At the r²SCAN+rVV10 on rescaled rev-vdW-DF2 geometries level, B in place of one Ru atom 0.3 Å below the Ru(10-11) surface (remark: the same calculation in rev-vdW-DF2 missed its lab check on pure metals) shows an energy change on replacing one ruthenium atom with boron drawn from gaseous BH₃ less 3/2 H₂, the removed atom going to solid ruthenium of -0.69 eV and an energy change on moving the impurity to this site from an equivalent site 4.4 Å below the surface of -1.66 eV.